At the r²SCAN+U+rVV10 level, Cs2VBr5 in I4mm, #107 shows a volume of 38.0 Å³ per atom.

According to DFT-r2SCAN, Sr2As2S5 in Pca21, #29 has a volume of 24.8 Å³ per atom.

According to DFT-r2SCAN, Ba4Ca3 in I4/mmm, #139 has a volume of 56.6 Å³ per atom.

At the DFT-r2SCAN level, Mg3MnPt4 in Pmma shows a volume of 15.3 Å³ per atom.